Computed values

Calculations on the etch step (*O)2SiF2 + H(g) → (*O)SiHF2 + *O• (H• breaking the Si-O back bond, from the Si side) on a-SiO2 with 4.1 F atoms/nm² (starting coordination of one Si at the site: 2 F at 1.56, 1.58 Å + 2 O at 1.60, 1.61 Å, scissile bond 1.60 Å, A_cell = 1.45 nm²) with HSE06-D3(BJ)//r2SCAN+rVV10 with a CCSD(T) cluster correction (remark: not checked against measurements; one patch of a glass that a learned potential made; one site of one small amorphous model; the surface is metastable, as it has a lower form) yield an adsorption energy before reaction (negative if bound) of -0.04 eV.